{"compound": "ferroelectric orthorhombic hafnium dioxide", "system": "nearest-neighbor F_{O}–Sr_{Hf} pair, ground-state structure at each charge state q", "method": "r2SCAN", "remark": "not checked against measurements", "lowest of the three principal elastic dipole components, charge -3, Fermi level pinned to the VBM (positive = lattice dilation) [eV]": 14.7, "intermediate principal value of the elastic dipole tensor (positive = expansive) for charge state -3, Fermi level at the VBM [eV]": 21.2, "most positive principal value of the elastic dipole tensor for charge state -3, Fermi level pinned at the VBM (positive for an expansive defect) [eV]": 32.7}